First-principles data

ZrIn in Pnma; LAK; density of states within about 0.4 eV of the Fermi energy 0.634 states/eV per atom
Li₄TeSeO₆ in P1, (1+1) SL; WC; computed bandgap 3.14 eV